Simulation summary

We ran r2SCAN+rVV10 on K3DyAs2S8 [C2/c] and found that its electron effective mass m_e* at 4° to [101] is 0.84 mₑ, its electron effective mass m_e* at 6° to [10−1] is 1.1 mₑ and its effective electron mass in the b direction is 1.7 mₑ.
When rock-salt CaSe [Fm-3m] is calculated with r2SCAN + SOC, the r2SCAN band gap with spin-orbit coupling is 2.35 eV. As measured, it has a band gap of 3.85 eV (NaCl structure, 2 K, indirect, X-Gamma).
We ran r2SCAN+rVV10 on ordered Sn0.2Ge0.8Te [Immm] and found that its ε″ (interband, 3 eV) is 11 and its ε″ (interband, 5 eV) is 1.6.
When Sr2TeCl2 [P-3m1] is calculated with r2SCAN+rVV10 shifted to the HSE06 gap, the long-wavelength index of refraction is 1.98, the high-frequency relative permittivity is 3.93, the RI at 589 nm is 2.06, the birefringence Δn at long wavelengths is 0.030, the double refraction for 589 nm light is 0.040 and the constringence is 19.
When LiTlHgTe2 [C2/m] is calculated with r2SCAN+rVV10, the effective electron mass in the b direction is 0.12 mₑ, the conduction-band effective mass along c is 0.34 mₑ and the m_e* (⊥ bc) is 1.5 mₑ.
We ran r²SCAN on MgTiIn [Pmmn] and found that its average partial charge on magnesium by Bader partitioning is 1.17 e, its average partial charge on titanium by Bader partitioning is 0.56 e and its average partial charge on indium by Bader partitioning is -1.74 e.
We ran r2SCAN shifted to the HSE06 gap on KAc(CN2)2 [I422] and found that its n(E ⊥ c) at 589 nm is 2.11 and its n_c(589 nm) is 1.81.
When La5CuTi2O7S5 [Pnma] is calculated with r²SCAN, the mean La Bader volume is 19.1 Å³, the mean Cu Bader volume is 13.8 Å³, the mean Ti Bader volume is 7.5 Å³, the mean O Bader volume is 13.3 Å³ and the mean S Bader volume is 26.6 Å³.
We ran r2SCAN shifted to the HSE06 gap on Nb2P4O15 [P2_1] and found that its E_onset (direct absorption, α = 1/μm) is 5.42 eV, its calculated excess of the optical onset over the energy gap is 0.08 eV, its E_onset (direct absorption, α = 10/μm) is 5.69 eV, its direct-transition absorption coefficient α(589 nm) is 0.00 per μm and its ideal solar cell efficiency for a 0.5 μm thick absorber with direct absorption only is 0.0 %.
When Mn2Pd4Cu3 [C2/m] is calculated with r²SCAN, the mean Mn Bader volume is 10.8 Å³, the mean Pd Bader volume is 16.5 Å³ and the mean Cu Bader volume is 12.0 Å³.
We ran r²SCAN on La5Ru3In2 [I2_13] and found that its calculated E_g is 0.00 eV.
We ran r²SCAN on scheelite LuVO4 and found that its 5d-projected electron count per Lu site in the occupied bands is 1.1, its VBM-referenced center of mass of the occupied Lu 5d partial DOS is -3.18 eV, its 4f-projected electron count per Lu site in the occupied bands is 14, its VBM-referenced center of mass of the occupied Lu 4f partial DOS is -1.86 eV, its 3d-projected electron count per V site in the occupied bands is 2.9 and its VBM-referenced center of mass of the occupied V 3d partial DOS is -3.41 eV.
When Mg4Ir2GeSi [P-6m2] is calculated with r²SCAN, the Ir 5d contribution to N(E_F) in states per eV per Ir atom is 0.28, the Ge 4s contribution to N(E_F) in states per eV per Ge atom is 0.037, the Ge 4p contribution to N(E_F) in states per eV per Ge atom is 0.31 and the Si 3p contribution to N(E_F) in states per eV per Si atom is 0.31.
When Bi2TeS2 [R-3m] is calculated with r2SCAN+rVV10, the shear modulus μ is 19.2 GPa, the Young's modulus is 48.5 GPa, the Poisson ratio (ν) is 0.26, the density is 7.00 g cm⁻³, the K is 30.5 GPa and the universal anisotropy factor A_U is 1.6.
We ran r²SCAN on WNiSi [Pnma] and found that its mean W Bader volume is 14.6 Å³, its mean Ni Bader volume is 11.4 Å³ and its mean Si Bader volume is 11.6 Å³.
We ran r2SCAN+rVV10 on Y4SnS2 [Cmcm] and found that its shear modulus μ is 40.8 GPa, its Young's modulus is 105 GPa, its Poisson ratio (ν) is 0.28, its density is 5.15 g cm⁻³, its K is 80.2 GPa and its universal anisotropy factor A_U is 0.69.